Calculated properties

Q: What does r2SCAN give for Zr2Rh2In3 in C2/m, monoclinic?
A: The mean Zr Bader volume is 15.7 Å3, the mean Rh Bader volume is 22.4 Å3 and the mean In Bader volume is 21.0 Å3.

Task: estimate the r2SCAN result for ScHf2InN in P4/mmm, tetragonal.
Answer: In 5p electron count per atom (filled states) 2.5, occupied In 5p band centre relative to EF -2.90 eV, N 2p electron count per atom (filled states) 4.1 and occupied N 2p band centre relative to EF -5.41 eV

Task: estimate the r2SCAN result for HfZrCO in R3m.
Answer: ΔHf -1.94 eV/atom

Q: What does r²SCAN+rVV10 shifted to the HSE06 gap give for C11H15N3O2 in C2/c?
A: The direct absorption edge (α = 1 μm⁻¹) is 3.34 eV, the theoretical E_onset − Eg is 0.08 eV, the direct absorption edge (α = 10 μm⁻¹) is 3.52 eV, the direct absorption coefficient at 589 nm is 0.00 per μm and the ideal solar cell efficiency for a 0.5 μm thick absorber with direct absorption only is 2.1 %.

Task: estimate the r2SCAN result for Sc4Ir7Ga6 in Im-3m.
Answer: DOS at the Fermi level 0.36 per eV per atom

Task: estimate the r2SCAN result for Ga5O7(OH) in P63mc.
Answer: Ga 4s electron count per atom (filled states) 0.5, centroid of the occupied Ga 4s PDOS (E_VBM = 0) -5.75 eV, Ga 4p electron count per atom (filled states) 0.7, centroid of the occupied Ga 4p PDOS (E_VBM = 0) -3.59 eV, O 2p electron count per atom (filled states) 4.9 and centroid of the occupied O 2p PDOS (E_VBM = 0) -2.62 eV

Q: What does r2SCAN give for Y2RhIr4B4 in Fmmm, orthorhombic?
A: The average QTAIM charge of Y is 1.81 e, the average QTAIM charge of Rh is -0.62 e, the average QTAIM charge of Ir is -0.76 e and the average QTAIM charge of B is 0.01 e.

Task: estimate the r²SCAN+rVV10 result for C14H16N10O8S2 in P-1.
Answer: average QTAIM charge of C 0.50 e, average QTAIM charge of H 0.17 e, average QTAIM charge of O -0.86 e, average QTAIM charge of N -0.53 e and average QTAIM charge of S 1.25 e

Q: What does r2SCAN give for Ni2Rh4IrPt in P4/mmm?
A: The imaginary part of the interband dielectric function at 0.5 eV is 168, the imaginary part of the interband dielectric function at 0.75 eV is 101, the imaginary part of the interband dielectric function at 1 eV is 87, the imaginary part of the interband dielectric function at 1.25 eV is 77, the imaginary part of the interband dielectric function at 1.5 eV is 55 and the imaginary part of the interband dielectric function at 2 eV is 35.

Q: What does r2SCAN give for LiMgRhF6 in P42nm?
A: The effective mass of conduction electrons within the a–b plane is 2.0 m_0.

Q: What does r2SCAN give for RaGaAtO6 in P312, trigonal?
A: The average QTAIM charge of Ra is 1.75 e, the average QTAIM charge of Ga is 2.00 e, the average QTAIM charge of At is 3.29 e and the average QTAIM charge of O is -1.17 e.

Task: estimate the r2SCAN result for ZrNiAs2 in P4/nmm, tetragonal.
Answer: imaginary part of the interband dielectric function at 3 eV 12 and imaginary part of the interband dielectric function at 5 eV 9.3

Task: estimate the r2SCAN result for PtCuZn4 in C2/m, monoclinic.
Answer: unscreened free-carrier plasma energy ħω_p 7.82 eV, lowest principal unscreened plasma frequency 7.48 eV, lowest plasmon energy ħω_pl 14.28 eV, localized surface plasmon resonance quality factor −ε1/ε2 at 633 nm 0.94, percentage of solar radiation absorbed by an opaque slab 24 % and daylight transmittance of a 10 nm film 31 %

Task: estimate the r2SCAN result for Pd8Ge2Sb in C2/m.
Answer: imaginary part of the interband dielectric function at 3 eV 10 and imaginary part of the interband dielectric function at 5 eV 6.4

Task: estimate the r²SCAN+U result for Ca5FeSi6O18 in P-1, triclinic.
Answer: average QTAIM charge of Ca 1.64 e, average QTAIM charge of Fe 1.51 e, average QTAIM charge of Si 3.32 e and average QTAIM charge of O -1.65 e

Q: What does r2SCAN give for Ca3Au8Sb in R3m, rhombohedral?
A: The ΔHf is -0.56 eV/atom.

Q: What does r2SCAN give for Sr5Mg4Ga4 in I4/m?
A: The plasma frequency is 2.69 eV, the Fermi velocity vF (rms) is 3.50 ×10⁵ m/s, the ρλ is 26.2 ×10⁻¹⁶ Ω m², the min. plasma freq. is 2.12 eV, the ħω_p (max) is 3.56 eV and the ρλ product along the best axis is 16.0 ×10⁻¹⁶ Ω m².

Q: What does r²SCAN+U give for LiAc4Ti3O12 in P-1, triclinic?
A: The energy separation to the next valence band of the same spin is 2.50 eV.

Task: estimate the r²SCAN+U result for Sr2BiFeO6 in P2_1/c, monoclinic.
Answer: elastic stiffness C11 240 GPa, elastic stiffness C12 98.9 GPa, elastic stiffness C13 110 GPa, elastic stiffness C22 232 GPa, elastic stiffness C23 92.5 GPa and elastic stiffness C33 240 GPa

Task: estimate the r2SCAN result for Sr2Al7Si in P-4m2, tetragonal.
Answer: plasma frequency 4.48 eV, Fermi velocity vF (rms) 8.71 ×10⁵ m/s, ρλ 23.8 ×10⁻¹⁶ Ω m², min. plasma freq. 1.43 eV, ħω_p (max) 5.40 eV and ρλ product along the best axis 16.8 ×10⁻¹⁶ Ω m²

Q: What does r2SCAN give for TcOs in P-6m2, hexagonal?
A: The imaginary part of the interband dielectric function at 3 eV is 39 and the imaginary part of the interband dielectric function at 5 eV is 15.

Q: What does r²SCAN+SOC give for Ag8Sb5As3S16 in P1, triclinic?
A: The hole-band spin splitting is 0.00 meV and the energy separation of the spin-split conduction bands is 8 meV.

Q: What does r²SCAN shifted to the HSE06 gap give for La2TeO6 in P212121?
A: The direct absorption edge (α = 1 μm⁻¹) is 5.41 eV, the theoretical E_onset − Eg is 0.39 eV, the direct absorption edge (α = 10 μm⁻¹) is 5.96 eV, the direct absorption coefficient at 589 nm is 0.00 per μm and the ideal solar cell efficiency for a 0.5 μm thick absorber with direct absorption only is 0.0 %.

Q: What does r2SCAN give for Ru3RhGa4 in Pmmm?
A: The average QTAIM charge of Ru is -0.58 e, the average QTAIM charge of Rh is -0.66 e and the average QTAIM charge of Ga is 0.60 e.

Task: estimate the r2SCAN result for CaCu7O12 in Im-3, cubic.
Answer: Cu 3d electron count per atom (filled states) 9.0, occupied Cu 3d band centre relative to EF -3.33 eV, O 2p electron count per atom (filled states) 5.0 and occupied O 2p band centre relative to EF -3.18 eV

Q: What does r²SCAN+rVV10 give for C13H12Br2N2OZn in P-1?
A: The average QTAIM charge of N is -0.98 e, the average QTAIM charge of H is 0.09 e, the average QTAIM charge of Zn is 1.13 e, the average QTAIM charge of C is 0.13 e, the average QTAIM charge of O is -0.65 e and the average QTAIM charge of Br is -0.62 e.

Task: estimate the r²SCAN+rVV10 result for Sn4BiSb5 in I4/mmm.
Answer: width of the hyperbolic frequency range 0.00 eV and interband ε2 averaged over 800–2500 nm 62

Q: What does r2SCAN give for CaY2Ag2 in P4/mbm?
A: The imaginary part of the interband dielectric function at 0.5 eV is 86, the imaginary part of the interband dielectric function at 0.75 eV is 48, the imaginary part of the interband dielectric function at 1 eV is 36, the imaginary part of the interband dielectric function at 1.25 eV is 24, the imaginary part of the interband dielectric function at 1.5 eV is 16 and the imaginary part of the interband dielectric function at 2 eV is 8.9.

Q: What does r²SCAN+U give for NaIn2PuBr6 in R3, rhombohedral?
A: The distance between the nearest plutonium and bromine atoms is 2.87 Å, the distance between the nearest sodium and bromine atoms is 2.92 Å and the distance between the nearest indium and bromine atoms is 3.29 Å.

Q: What does r²SCAN+rVV10 shifted to the HSE06 gap give for RbScGeTe3 in P21/m?
A: The theoretical E_onset − Eg is 0.13 eV, the direct absorption edge (α = 10 μm⁻¹) is 1.63 eV, the direct absorption coefficient at 589 nm is 17 per μm and the ideal solar cell efficiency for a 0.5 μm thick absorber with direct absorption only is 28.6 %.

Task: estimate the r2SCAN result for Mg8Ga3Ge2 in Cmmm, orthorhombic.
Answer: principal component of the electric field gradient at the germanium site 4.70 ×10²¹ V/m², Ge quadrupolar asymmetry parameter ηQ 0.18, magnitude of the Ge quadrupole coupling constant 22.3 MHz and max. NQR freq. (Ge) 3.70 MHz

Q: What does r²SCAN+rVV10 give for Ba2Ni2Si in R-3m, rhombohedral?
A: The colour parameter L* is 73, the CIELAB a* is 2, the b* is 1 and the C* (CIELAB color) is 2.